Calculated properties

formula	space group	case	functional	remark	result
cubic Zn₄P₆ON₁₂	I4̄3m, cubic	Zn on the N site, assuming phase equilibrium with the bulk decomposition products	r2SCAN with HSE06 band edges	further charges may be stable	formation energy at the VBM for charge state +2 0.45 eV
Ba2CaC6O6N6	R-3	O on N's site, in equilibrium with the phases into which the crystal would decompose	r2SCAN with HSE06 band edges	-	formation energy at the VBM for charge state +1 -1.44 eV
scheelite-type CaMoO4	I41/a	interstitial O, in the growth that favours it most	r2SCAN with HSE06 band edges	further charges may be stable	formation energy at the VBM for charge state +2 1.14 eV
rhombohedral Cu₃VTe₃S	R3m, rhombohedral	Pm incorporated on the Cu sublattice, in the growth regime where the defect forms most readily	r2SCAN with HSE06 band edges	further charges may be stable	formation energy at the VBM for charge state 0 2.82 eV
LiNbO3-type zinc metatitanate	-	Cl incorporated on the O sublattice, in the growth regime where the defect forms most readily	r2SCAN with HSE06 band edges	further charges may be stable	formation energy at the VBM for charge state +1 -1.13 eV
orthorhombic Ba₂Sn	Pnma, orthorhombic	Sn self-interstitial, in the growth regime where the defect forms most readily	r2SCAN with HSE06 band edges	further charges may be stable	formation energy at the VBM for charge state 0 1.58 eV
ilmenite zinc metastannate	-	Cl incorporated on the O sublattice, in the growth regime where the defect forms most readily	r2SCAN with HSE06 band edges	further charges may be stable	formation energy at the VBM for charge state +1 -1.21 eV
monoclinic BaSn₂O₃	C2/c, monoclinic	La incorporated on the Ba sublattice, in the growth regime where the defect forms most readily	r2SCAN with HSE06 band edges	further charges may be stable	formation energy at the VBM for charge state +1 -0.27 eV; formation energy at the VBM for charge state 0 1.35 eV
Al5C3N	P63mc	B on C's site, site 2a at 0 0 0.35, in the growth that favours it most	r2SCAN with HSE06 band edges	-	formation energy at the VBM for charge state 0 0.79 eV
orthorhombic zinc orthostannate	Cmmm, orthorhombic	Sb incorporated on the Sn sublattice, in the growth regime where the defect forms most readily	r2SCAN with HSE06 band edges	further charges may be stable	formation energy at the VBM for charge state 0 0.17 eV
B-tantalum pentoxide	-	Re incorporated on the Ta sublattice, in the growth regime where the defect forms most readily	r2SCAN with HSE06 band edges	-	formation energy at the VBM for charge state -4 17.55 eV
BaAl4O7	Pmn21	Ti on Al's site, site 4b at 0.12 0.68 0.48, in the growth that favours it most	r2SCAN with HSE06 band edges	-	formation energy at the VBM for charge state 0 1.28 eV
Ti3O3N2	Cm	Nb on Ti's site, site 2a at 0.73 0 0.89, in equilibrium with the phases into which the crystal would decompose	r2SCAN with HSE06 band edges	further charges may be stable	formation energy at the VBM for charge state +1 -2.12 eV
tetragonal HfZr₃O₈	I4̄2m, tetragonal	Hf on the Zr site, Wyckoff position 4d (0, 0.5, 0.25), growth conditions most favorable for the defect	r2SCAN with HSE06 band edges	-	formation energy at the VBM for charge state +2 -2.44 eV; formation energy at the VBM for charge state +1 -0.70 eV; formation energy at the VBM for charge state 0 0.06 eV
ilmenite-type TiSnO₃	R3̄, rhombohedral	Cr incorporated on the Ti sublattice, in the growth regime where the defect forms most readily	r2SCAN+rVV10 with HSE06 band edges	further charges may be stable	formation energy at the VBM for charge state -1 0.97 eV
monoclinic lanthanum orthoantimonate	P2₁/c, monoclinic	Si incorporated on the Sb sublattice, in the growth regime where the defect forms most readily	r2SCAN with HSE06 band edges	further charges may be stable	formation energy at the VBM for charge state +1 0.91 eV
gallium arsenide	-	interstitial K, in the growth regime where the defect forms most readily	r2SCAN with HSE06 band edges	-	formation energy at the VBM for charge state +1 2.59 eV
orthorhombic HfSnO₄	Cmmm, orthorhombic	Hf on the Sn site, in the growth regime where the defect forms most readily	r2SCAN with HSE06 band edges	-	formation energy at the VBM for charge state 0 0.25 eV
orthorhombic NaW₂O₅(AsO₄)	P2₁2₁2₁, orthorhombic	W on the As site, in the growth regime where the defect forms most readily	r2SCAN with HSE06 band edges	further charges may be stable	formation energy at the VBM for charge state +1 -1.88 eV
monoclinic barium orthotitanate	P2₁/c, monoclinic	Cl incorporated on the O sublattice, site 4e, (x, y, z) = (0.14, 0.68, 0.64), μ limit with the lowest defect E_form	r2SCAN with HSE06 band edges	further charges may be stable	formation energy at the VBM for charge state +1 -2.18 eV
orthorhombic Sr₂LaGaO₅	Fmmm, orthorhombic	Sr on the La site, in the growth regime where the defect forms most readily	r2SCAN with HSE06 band edges	-	formation energy at the VBM for charge state 0 0.48 eV
monoclinic Sr₂Hf₃O₈	C2/m, monoclinic	Al incorporated on the Hf sublattice, 4h site at (0, 0.26, 0.5), under the most favorable growth conditions for the defect	r2SCAN with HSE06 band edges	-	formation energy at the VBM for charge state 0 1.93 eV; formation energy at the VBM for charge state -1 3.25 eV
tetragonal Ba₂HfTiO₆	P4mm, tetragonal	Hf on the Ba site, in the growth regime where the defect forms most readily	r2SCAN with HSE06 band edges	further charges may be stable	formation energy at the VBM for charge state +1 -0.46 eV
trigonal Zn₂SeS	P3m1, trigonal	Gd incorporated on the Zn sublattice, 1a site (0, 0, 0), most favorable growth conditions for the defect	r2SCAN with HSE06 band edges	-	formation energy at the VBM for charge state +1 -0.44 eV; formation energy at the VBM for charge state 0 2.18 eV
gamma-bismuth triborate	-	Sn incorporated on the Bi sublattice, in the growth regime where the defect forms most readily	r2SCAN with HSE06 band edges	-	formation energy at the VBM for charge state +1 -0.25 eV
CdZn3O4	Pmn21	Ni on Zn's site, site 2a at 0 0.82 0.5, in the growth that favours it most	r2SCAN with HSE06 band edges	further charges may be stable	formation energy at the VBM for charge state +2 0.13 eV
monoclinic NdEr₃S₆	P2₁/m, monoclinic	Nd self-interstitial, in the growth regime where the defect forms most readily	r2SCAN with HSE06 band edges	further charges may be stable	formation energy at the VBM for charge state +3 -2.26 eV
silicon	-	substitutional Pt, in the growth regime where the defect forms most readily	r2SCAN with HSE06 band edges	-	formation energy at the VBM for charge state 0 1.81 eV
CuAu-ordered InAlAs₂	-	Gd incorporated on the In sublattice, in the growth regime where the defect forms most readily	r2SCAN+rVV10 with HSE06 band edges	-	formation energy at the VBM for charge state 0 1.95 eV
orthorhombic NaAgZnF₄	Imma, orthorhombic	Zn on the Na site, in the growth regime where the defect forms most readily	r2SCAN with HSE06 band edges	further charges may be stable	formation energy at the VBM for charge state +1 -1.12 eV
alpha-NbO2	I41/a	S on O's site, site 16f at 0.12 0.01 0.26, in the growth that favours it most	r2SCAN with HSE06 band edges	further charges may be stable	formation energy at the VBM for charge state 0 2.30 eV
La2Si2O7	P1	Fe on La's site, site 1a at 0.06 0.53 0.48, in the growth that favours it most	r2SCAN with HSE06 band edges	further charges may be stable	formation energy at the VBM for charge state 0 1.47 eV